Calculated properties

PBEsol on HSE06 geometries predicts that an O vacancy (charge +2; 1.5 Å into the amorphous HfO2 from the SiO2/HfO2 interface nearest the channel's upper face; nearest its centre are Hf at 2.1 Å, O at 2.1 Å and Hf at 2.2 Å) in a stack of HfO₂/SiO₂ gate stack on Si(110) (remark: atoms' shifts narrowly missed their lab check; one small model of the interface) has an initial-state contribution to the defect-induced Si 2p binding-energy shift of an atom 3.5 Å from the defect's center of 0.39 eV, an initial-state contribution to the defect-induced O 1s binding-energy shift of an atom 3.6 Å from the defect's center of 0.37 eV, an initial-state contribution to the defect-induced Si 2p binding-energy shift of an atom 3.7 Å from the defect's center of 0.81 eV, an initial-state contribution to the defect-induced Hf 4f binding-energy shift of an atom 3.8 Å from the defect's center of 0.42 eV and an initial-state contribution to the defect-induced Hf 4f binding-energy shift of an atom 3.9 Å from the defect's center of 0.34 eV.
PBEsol on HSE06 geometries predicts that a Si vacancy with added 2 H (charge -2; 2.2 Å into the 4H-SiC from the interface; nearest its centre are H at 0.8 Å, H at 0.8 Å and C at 1.8 Å) in a stack of SiO2 on 4H-SiC(11-20) (remark: atoms' shifts narrowly missed their lab check; one small model of the interface) has a defect-induced chemical shift of the silicon 2p binding energy (initial state, one atom, highest value among 3 environments at 2.9 Å from the defect centre) of -0.87 eV, a defect-induced Si 2p XPS binding energy shift in the initial-state approximation for the one atom of the lower-valued of 2 types located 3.0 Å from the center of the defect of -1.11 eV, a defect-induced initial-state Si 2p binding-energy shift for one atom 3.0 Å from the defect center (higher-valued of 2 site types at that distance) of -0.91 eV, a defect-induced Si 2p XPS binding energy shift in the initial-state approximation for the one atom of the lower-valued of 2 types located 3.1 Å from the center of the defect of -1.23 eV, a defect-induced initial-state Si 2p binding-energy shift for one atom 3.1 Å from the defect center (higher-valued of 2 site types at that distance) of -0.95 eV and an initial-state contribution to the defect-induced O 1s binding-energy shift of an atom 3.1 Å from the defect's center of -1.25 eV.
PBEsol on HSE06 geometries gives a Si vacancy with added 3 H (charge -1; 3.3 Å into the Si from the interface; nearest its centre are H at 1.1 Å, H at 1.1 Å and H at 1.1 Å) in a stack of SiO2 on Si(001) (model 3) (remark: atoms' shifts narrowly missed their lab check; one small model of the interface) a change in Si 2p binding energy on introducing the defect (initial-state model, 3-atom average for the lower-valued of 2 kinds of site 3.9 Å from the defect centre) of -0.34 eV, a mean initial-state Si 2p core-level shift (CLS) in binding energy due to the defect for 2 atoms at 3.9 Å from its centre (higher in value of 2 inequivalent sets there) of -0.29 eV, an initial-state ΔBE of Si 2p induced by the defect, mean of 2 atoms at 4.1 Å from the defect's centre, the 3rd most positive of 3 sorts at that distance of -0.42 eV, an initial-state Si 2p core-level shift (CLS) in binding energy due to the defect for a single atom at 4.1 Å from its centre (2nd highest in value of 3 inequivalent sites there) of -0.31 eV, a defect-induced chemical shift of the silicon 2p binding energy (initial state, one atom, highest value among 3 environments at 4.1 Å from the defect centre) of -0.20 eV and an initial-state contribution to the defect-induced Si 2p binding-energy shift of an atom 4.2 Å from the defect's center of -0.47 eV.